Crystal & Symmetry & System & Functional & Remark & Change in rigid work of separation per Pd atom relative to the pure crystal [eV] & Peak cohesive stress in unrelaxed cleavage, approximated by the stress at r2SCAN's peak-stress opening [GPa] & Relative change in cohesive strength vs. the pure crystal (estimated at the r2SCAN peak-stress separation) [%] \\
\hline
cubic Cu & Fm$\bar{3}$m & cleavage along a (111) plane doped with Pd at Cu sites, Pd areal density 4.52 nm⁻², i.e. 1 per 4 in-plane primitive cells, uncharged cell, interlayer spacing 2.06 Å at the cut & PBEsol on rescaled r2SCAN geometries & not checked against measurements & -0.08 & 23.7 & 0.1 \\